First-principles data

When Ga2AlTe3 (C2/m) is calculated with DFT-LDA, the direction-averaged hole mass mh (harmonic mean) is 0.526 m₀.
We ran MACE-MPA-0 (machine-learned potential) on LaCaSi₂ (Pmc2₁, orthorhombic) and found that its modulus of rigidity (Hill average) is 41.67 GPa, its Young's modulus (Voigt–Reuss–Hill average) is 102.6 GPa, its νH is 0.231, its longitudinal wave velocity of the polycrystalline aggregate is 5.468 km s⁻¹, its polycrystalline transverse sound velocity is 3.235 km s⁻¹ and its Debye temperature (elastic) is 367.3 K.
We ran HSE06 hybrid DFT on Co₂ZrAs₂ (I4/mmm, tetragonal) (on the lattice of ZrCo2P2) and found that its DOS near EF (about ±0.2 eV) is 0.210 states/eV per atom, its DOS spin polarization near EF is -25.91 % and its highest spin magnetic moment among all atomic sites is 0.842 Bohr magnetons.
When AlSc₃Mg₂O₈ (R3̄m, rhombohedral) is calculated with r2SCAN meta-GGA (remark: without LO-TO splitting), the ω_max(Γ) is 665 cm-1.